| crystal | system | theory | remark | removal energy (at the easiest site found, with any ligands taken from the surface) [eV] |
|---|---|---|---|---|
| clean Cu(100) surface after uptake of 23.7 H atoms/nm² | removal of one surface atom as Cu(g), 1.01 nm² cell | rev-vdW-DF2//r²SCAN+rVV10 | not checked against measurements; a rebuilt layer, which a real surface needn't reach; an upper bound | 3.74 |
| Si(100)-(2×1), with one OH and one H on each dimer, and every OH on the same side of the row, after replacing 3.4 OH per nm² by Cl | removal of one surface atom as SiCl2(g), 1.18 nm² cell | rev-vdW-DF2//r²SCAN+rVV10 | not checked against measurements; an upper bound | 4.99 |
| Si0.5Ge0.5(100)-(2×1) with one H per dimer atom, after substituting Br for 1.6 H per nm² | removal of one surface atom as SiBr(g), 1.23 nm² cell | rev-vdW-DF2//r²SCAN+rVV10 | not checked against measurements; an upper bound; one random arrangement of the alloy | 5.54 |